Calculated properties

With PBEsol, we obtain for tetragonal Hf-Mo-W-Pb compound Hf4MoWPb2 (#123) (biaxial ε∥ = +2%, (100) plane) (remark: doubtful) an energy relative to the unstrained cell of 6.584 meV/atom. With vdW-DF3-opt2, we obtain for monoclinic CsKI2O6 (#6) (biaxially strained by +1.5% in the (001) plane, cell otherwise fixed) a calculated band gap of 3.21 eV. With PBEsol, we obtain for orthorhombic Hf-Ru-Co compound Hf4Ru3Co (#47) (biaxially strained by +1% in the (001) plane, cell otherwise fixed) a mean distance to the nearest neighbour of 2.751 Å, a shortest distance from Co to its first shell of neighbours of 2.730 Å and a longest distance from Co to its first shell of neighbours of 2.785 Å. Calculations on rhombohedral Sb4Te3 (#166) with r2SCAN yield a volume of 33.2 Å³/atom. Calculations on orthorhombic In4P2BiSb (#25) (-1.5% [100] uniaxial strain) with r2SCAN yield an energy relative to the unstrained cell of 1.597 meV/atom and a uniaxial stress, positive in tension of -1.093 GPa. With PBEsol, we obtain for cubic Nb-Ni compound NbNi7 (#225) a formation energy of -0.09 eV/atom. With PBEsol, we obtain for KBe4As3 (P4/mmm) an elastic Debye temperature of 369.5 K. Calculations on Cd2ZnTe3 (P3m1) with r2SCAN yield an elastic constant C33 of 78.66 GPa, an elastic constant C44 of 14.39 GPa, a Poisson's ratio (Hill average) of 0.328, a longitudinal speed of sound in a polycrystal of 3.389 km/s, a transverse speed of sound in a polycrystal of 1.714 km/s and an elastic Debye temperature of 178.9 K. With HSE06, we obtain for tetragonal Ti2Co2Pd2GaAl (#115) (fixed Mn2Co2Pd2GaAl cell) a magnetic moment of 0.49 μB/atom. Calculations on YScGa2O6 (P-3) with MACE-MPA-0 (machine-learned potential) yield a formation energy of -2.87 eV/atom. Calculations on trigonal Li2C2N2TeSe (#156) with HSE06 yield a calculated band gap of 4.07 eV. With WC, we obtain for trigonal hafnium telluride HfTe2 (#164) a volume of 28.8 Å³/atom.